DFT results

Sc2FeCuCo4C2 (space group I4/mmm)
functional: r²SCAN
remark: doubtful: the cell and its end members may not have kept one structure
alloy formation enthalpy from the P4/mmm parent compounds ScFeCo$_2$C and ScCuCo$_2$C: 16.39 meV atom⁻¹